DFT results

HSE06 on r²SCAN geometries predicts that an O atom (neighbours Zn at 1.91 Å (which has 4 O), Zn at 1.99 Å (4 O), In at 2.09 Å (5 O), Zn at 2.13 Å (6 O); 3.18 Å from the defect) at an O vacancy holding one H (charge +1; as H on metal; the missing O was bonded to 1 In and 3 Zn; nearest metals Zn at 2.0 Å, In at 2.2 Å, Zn at 2.3 Å, In at 3.0 Å and Zn at 3.1 Å) in a-InZnO (In:Zn = 1:1) (remark: such values missed their lab check; a learned potential made the glass; includes a lasting rearrangement of the glass; the sign means little, as η is near 1) has an oxygen-17 quadrupolar coupling C_Q of 1.74 MHz and an electric field gradient asymmetry parameter of 0.94.
HSE06 on r²SCAN geometries predicts that an O atom (bonded to 4 Zn at 1.92 to 2.04 Å) in a-InZnO (In:Zn = 1:2) (non-defective cell, melt-quench realization 7) (remark: such values missed their lab check; a learned potential made the glass) has an oxygen-17 quadrupolar coupling C_Q of -1.16 MHz.
HSE06 on r²SCAN geometries gives an O atom (bonded to 3 Ga at 1.83 to 2.00 Å) (the higher in coupling of 2 such) in am-Ga2O3 (non-defective cell, melt-quench realization 7) (remark: such values missed their lab check; a learned potential made the glass) an oxygen-17 quadrupolar coupling C_Q of 5.20 MHz.
LAK on r²SCAN geometries gives an O atom (bonded to 2 In and 2 Zn; 3.11 Å from the defect) at interstitial H (charge -1; as H on metal; nearest metals Zn at 1.6 Å, In at 1.9 Å, Zn at 2.2 Å, Zn at 3.1 Å and In at 3.2 Å) in amorphous In-Zn oxide (In:Zn = 1:5) (remark: such values missed their lab check; a learned potential made the glass; usually not the lowest form at this charge; includes a lasting rearrangement of the glass) an oxygen-17 quadrupolar coupling C_Q of 2.15 MHz.
HSE06 on r²SCAN geometries gives an O atom (bonded to 2 In and 1 Ga at 1.85 to 2.16 Å) in a-InGaO (In:Ga = 2:1) (non-defective cell, melt-quench realization 6) (remark: such values missed their lab check; a learned potential made the glass) an oxygen-17 quadrupolar coupling C_Q of 4.96 MHz.
LAK on r²SCAN geometries predicts that an O atom (bonded to 2 In, 1 Ga and 1 Zn; 2.90 Å from the defect) at an O vacancy holding one H (charge -1; as H on metal; the missing O was bonded to 3 In and 1 Ga; nearest metals Ga at 2.0 Å, In at 2.3 Å, In at 2.3 Å, In at 2.4 Å and Ga at 2.8 Å) in a-InGaZnO (In:Ga:Zn = 2:3:1) (remark: such values missed their lab check; a learned potential made the glass; it may ionize in a larger cell; metals trap two of the electrons, and in HSE06 such forms are almost never as stable as charge +1; includes a lasting rearrangement of the glass) has an oxygen-17 quadrupolar coupling C_Q of 3.20 MHz.
HSE06 on r²SCAN geometries gives an O atom (bonded to 2 In and 2 Zn; 3.54 Å from the defect) at interstitial H (charge +1; as a hydroxyl; nearest metals In at 2.4 Å, Zn at 2.4 Å, Zn at 2.5 Å, Zn at 2.6 Å and Zn at 2.7 Å) in a-InGaZnO (In:Ga:Zn = 2:1:3) (remark: such values missed their lab check; a learned potential made the glass) an oxygen-17 quadrupolar coupling C_Q of -2.53 MHz.
LAK on r²SCAN geometries gives an O atom (bonded to 4 In; 3.11 Å from the defect) at an O vacancy holding two H (charge 0; as two H on metals; the missing O was bonded to 3 In; nearest metals In at 1.8 Å, In at 2.3 Å, In at 2.4 Å, In at 3.1 Å and In at 3.3 Å) in amorphous In-Zn oxide (In:Zn = 5:1) (remark: such values missed their lab check; a learned potential made the glass) an oxygen-17 quadrupolar coupling C_Q of -2.54 MHz.
r²SCAN predicts that an O atom (bonded to 2 In and 2 Ga; to 1 In and 2 Ga without the defect; 3.24 Å from the defect) at an O vacancy (charge 0; the missing O was bonded to 2 In and 1 Ga; nearest metals Ga at 1.6 Å, In at 1.7 Å, In at 2.7 Å, In at 2.9 Å and Ga at 3.4 Å) in a-InGaO (In:Ga = 1:2) (remark: such values missed their lab check; a learned potential made the glass; the sign means little, as η is near 1) has an oxygen-17 quadrupolar coupling C_Q of -3.03 MHz and an electric field gradient asymmetry parameter of 0.90.
LAK on r²SCAN geometries gives an O atom (neighbours Ga at 1.83 Å (which has 4 O), Ga at 1.93 Å (4 O), Ga at 1.97 Å (4 O); 2.11 Å from the defect) at an O vacancy (charge +2; the missing O was bonded to 2 Ga and 1 Zn; nearest metals Ga at 1.8 Å, Zn at 2.5 Å, Ga at 2.6 Å, Ga at 2.7 Å and Ga at 3.4 Å) in amorphous Ga-Zn oxide (Ga:Zn = 1:1) (remark: such values missed their lab check; a learned potential made the glass; includes a lasting rearrangement of the glass) an oxygen-17 quadrupolar coupling C_Q of 5.35 MHz and an electric field gradient asymmetry parameter of 0.19.
HSE06 on r²SCAN geometries gives an O atom (bonded to 1 In, 1 Ga and 2 Zn; 3.96 Å from the defect) at interstitial H (charge -1; as a hydroxyl; nearest metals Ga at 2.6 Å, Ga at 2.7 Å, In at 2.9 Å, Ga at 3.0 Å and Ga at 3.4 Å) in amorphous InGaZnO4 (remark: such values missed their lab check; a learned potential made the glass; metals trap two of the electrons, and in HSE06 such forms are almost never as stable as charge +1; includes a lasting rearrangement of the glass) an oxygen-17 quadrupolar coupling C_Q of 4.01 MHz.
r²SCAN gives an O atom (bonded to 2 Ga and 2 Zn at 1.81 to 2.31 Å) in a-GaZnO (Ga:Zn = 2:1) (non-defective cell, melt-quench realization 3) (remark: such values missed their lab check; a learned potential made the glass) an oxygen-17 quadrupolar coupling C_Q of 3.86 MHz and an electric field gradient asymmetry parameter of 0.50.
r²SCAN gives an O atom (bonded to 3 In at 2.08 to 2.26 Å) in amorphous In-Ga oxide (In:Ga = 3:1) (defect-free, quenched sample 8) (remark: such values missed their lab check; a learned potential made the glass) an oxygen-17 quadrupolar coupling C_Q of 4.54 MHz and an electric field gradient asymmetry parameter of 0.66.
HSE06 on r²SCAN geometries predicts that an O atom (bonded to 4 In at 2.06 to 2.59 Å) in am-In2O3 (non-defective cell, melt-quench realization 5) (remark: such values missed their lab check; a learned potential made the glass) has an oxygen-17 quadrupolar coupling C_Q of -2.57 MHz.
HSE06 on r²SCAN geometries gives an O atom (neighbours Ga at 1.84 Å (which has 4 O), Ga at 1.85 Å (5 O), Ga at 2.02 Å (4 O); 2.54 Å from the defect) at an O vacancy holding two H (charge 0; as two H on metals; the missing O was bonded to 2 Ga and 1 Zn; nearest metals Ga at 1.7 Å, Ga at 1.9 Å, Zn at 2.0 Å, Ga at 3.0 Å and Ga at 3.2 Å) in amorphous Ga-Zn oxide (Ga:Zn = 5:1) (remark: such values missed their lab check; a learned potential made the glass) an oxygen-17 quadrupolar coupling C_Q of 5.41 MHz and an electric field gradient asymmetry parameter of 0.15.
HSE06 on r²SCAN geometries gives an O atom (bonded to 3 In at 2.04 to 2.07 Å) in amorphous In-Ga-Zn oxide (In:Ga:Zn = 1:2:1) (defect-free, quenched sample 8) (remark: such values missed their lab check; a learned potential made the glass) an oxygen-17 quadrupolar coupling C_Q of 4.04 MHz.